crystal  system  functional  remark  −kB d ln k_des/d(1/T) of the gaseous product at 250 °C [eV]  log10 k in s⁻¹ for the product desorption step at 250 °C
OH-terminated amorphous SiO2 (4.1 OH nm⁻²)  reaction O-H* + Hf(OiPr)4 → O-Hf(OiPr)3* + iPrOH (Hf(OiPr)4 = tetraisopropoxohafnium) at a full inhibitor layer of (dimethylamino)trimethylsilane (bound by SiMe3(NMe2) + H* → SiC3H9* + C2H7N; 2.8 per nm²), less one molecule per cell,, supercell area 1.45 nm², p_gas = 10 Pa  transition-state theory on optB88-vdW//r2SCAN+rVV10  not checked against measurements; one patch of a glass that a learned potential made; the slab has a lower form; with estimated vibrations  1.02  7.8